crystal; space group; functional; remark; density of states within about 0.4 eV of the Fermi energy [states/eV per atom]
CaCdSn4Cu2O8; I4mm; PBE+D3(BJ); doubtful; 0.237